[r2SCAN+D3(BJ)-ATM] Zr2Ti3NbN6 (P3m1), neutral Ti-on-Nb antisite, 48-atom cell (remark: doubtful: the cells may differ in a second way, such as a distortion that only some of them made, so their differences needn't come from the stated change): D(E) averaged from about 0.4 eV below to about 0.4 eV above E_F = 0.382 states/eV per atom